First-principles data

PBEsol ΔSCF on r2SCAN+rVV10 geometries run on fluorinated (-111) face of monoclinic-phase HfO2 carrying 18.3 fluorine atoms per square nanometer, surface Hf atom (bonded to 4 F and 4 O; 2.3 Å below the adsorbate-free surface's top heavy atom) beside intact adsorbed N2H4, coverage 0.76 per nm² (remark: its lab check passed, but had no case like this; the surface is metastable, as it has a lower form; a bond of the surface opens; less sure for a transition metal in a compound) finished: Hf 4f7/2 binding energy shift relative to the substrate peak = 0.89 eV